* hafnium(IV) nitride(10$\bar{1}$1) surface (R$\bar{3}$m), 14.6 Å film: r2SCAN+SOC (remark: doubtful: it includes the strain energy of another functional's geometry) surface energy per unit area 1.01 J/m^2
* TaMo$_{3}$S$_{7}$Te (P3m1), point defect As$_{\mathrm{S}}$ (site 1 of 7), 1 in 28: rVV10 mean density of states in a window of roughly ±0.4 eV centred on E$_{F}$ 0.264 states/eV per atom
* AgInSn$_{3}$(001) surface (C2/m), 11.6 Å film: PBEsol mean density of states in a window of roughly ±0.2 eV centred on E$_{F}$ 0.404 states/eV per atom
* BaIn(010) surface (Cmcm), 12.4 Å film: PET-OMat-S (machine-learned potential) surface energy per unit area 0.22 J/m^2
* Y$_{2}$NiSi$_{2}$ (C2/m): HSE06 calculated bandgap 0.00 eV
* Sc$_{6}$As$_{2}$P$_{3}$S (P$\bar{1}$), point defect Zr$_{\mathrm{Sc}}$ (next to 1 As, 3 P and 2 S), 1 in 18: r2SCAN+rVV10 mean density of states in a window of roughly ±0.4 eV centred on E$_{F}$ 0.230 states/eV per atom
* SrBi$_{2}$O$_{6}$ (P$\bar{3}$1m), point defect Ru$_{\mathrm{Bi}}$, 25% Ru: PBEsol+DMFT maximum dynamically screened moment of a d shell in the paramagnetic state 2.253 Bohr magnetons, largest instantaneous d-shell magnetic moment 2.607 Bohr magnetons
* Cd$_{3}$Zn$_{3}$S$_{4}$Se$_{2}$(100) surface (C2), 18.1 Å film: PBEsol ionization energy 5.87 eV
* L12 VPd$_{3}$(111) surface, 4.4 Å film: r2SCAN+rVV10 calculated bandgap 0.00 eV
* SbSeCl (C2/m), ultrathin sheet, 2 layers: mTASK calculated bandgap 1.90 eV
* Ti$_{2}$VSi$_{2}$Ge (Cmmm): optB88-vdW calculated bandgap 0.00 eV
* CoAu$_{2}$Zn$_{5}$(100) surface (I4/mmm), 9.8 Å film: r2SCAN+rVV10 vacuum work function 4.65 eV
* Ca$_{3}$Zn(010) surface (Pnma), 9.9 Å film: HSE06 vacuum work function 2.63 eV
* Ba$_{6}$Zn$_{6}$Ge$_{3}$SnSi$_{2}$ (P$\bar{6}$2m): r2SCAN mean atomic volume 28.1 Å³ per atom
* YScS3 (Cmcm): PBEsol median photon energy of the optical transitions 4.521 eV
* Zr$_{2}$TiSi$_{2}$ (P4/mbm): PBEsol mean atomic volume 17.2 Å³ per atom
* VMo(311) surface (Fd$\bar{3}$m), 11.0 Å film: LDA calculated bandgap 0.00 eV
* BaSrRu$_{2}$O$_{6}$(100) surface (I$\bar{4}$2m), 5.6 Å film: HSE06 magnetization M 0.40 μB per atom
* MnFe$_{3}$ (P4/mmm): MEAM (force field) mean atomic volume 11.8 Å³ per atom
* Ge$_{4}$Sn$_{2}$STe$_{5}$ (Cm): LDA (remark: doubtful: the cells may differ in a second way, such as a distortion that only some of them made, so their differences needn't come from the stated change) directional harmonic mean hole mass ⟨1/m$_{h}$*⟩⁻¹ 0.405 m_0
* TiMo$_{2}$Al$_{2}$, (100)-oriented film, about 10 Å thick (on the ordered crystal's own axes), with Ge for the outermost Al: HISS calculated bandgap 0.00 eV
* YScN$_{2}$ (I4$_{1}$/amd): MS2 calculated minimum direct band gap 0.315 eV
* A15 Ta$_{3}$Au, point defect Na$_{\mathrm{Au}}$, 1 in 8: LDA (remark: doubtful: it includes the strain energy of another functional's geometry) substitution energy 3.82 eV
* LaRuFeSi$_{2}$(100) surface (I$\bar{4}$m2), 4.1 Å film: vdW-DF-cx vacuum work function 4.14 eV